When Hf3CrN4 in C2/m is calculated with optB86b-vdW, the D(E) averaged from about 0.2 eV below to about 0.2 eV above EF is 0.246 states/eV per atom, the near-EF spin polarization is -55.72 % and the maximum site-projected spin moment is 0.981 Bohr magnetons.